Calculated properties

1. In₂Ga₂BAs₅ (space group #160): DFT (LDA) density of states within about 0.4 eV of the Fermi level 0.060 states/eV per atom
2. Hf₄SnC₂Bi (space group #187), Al_Sn center, 1 in 4: DFT-PBEsol density of states within about 0.4 eV of the Fermi level 0.387 states/eV per atom
3. MgZrPtAg (space group #216), Hf_Zr center, 1 in 8: r2SCAN+SOC density of states within about 0.4 eV of the Fermi level 0.587 states/eV per atom
4. V₅Pd₇ (space group #12), Bᵢ× center, 36-atom cell: DFT-PBEsol density of states within about 0.4 eV of the Fermi level 0.937 states/eV per atom, spin polarisation near the Fermi level -0.04 %